{"formula": "Si(110), with one H on each top Si atom", "case": "band of the rock of CH3 bonded to Si (the highest in wavenumber of 3 such; 3 modes per cell) at the reacting site after the step Si-H* + SiMe3(NMe2) → Si-SiMe3* + HNMe2, 1.3 nm² cell", "xc": "PBEsol", "remark": "the product may have lower forms", "intensity-weighted average harmonic wavenumber [1/cm]": 818}
{"formula": "a-SiO2 with 4.1 surface OH sites per nm²", "case": "gain peak (mostly the O-C stretch of CH3 bonded to O) in the infrared difference spectrum (after less before, reacting groups only, field normal to the surface, 20 cm-1 line width) of the step O-H* + Si(nPr)(OMe)3 → O-Si(nPr)(OMe)2* + MeOH, cell covering 1.5 square nanometres", "xc": "r2SCAN+rVV10", "remark": "such values missed their lab check in r2SCAN+rVV10; one small patch, and a learned potential made the glass; the product may have lower forms", "harmonic normal-mode frequency [1/cm]": 1104}